First-principles data

At the GGA-PBEsol level, Mo2 N3 W1 [C2/m] shows a length of lattice vector a of 14.73 Å, a length of lattice vector b of 2.828 Å, a unit-cell parameter c of 5.680 Å, a crystallographic density Dx of 11.73 g/cc, a mean distance to the closest neighbouring atom of 2.157 Å and a lattice angle β of the conventional cell of 90.02 deg.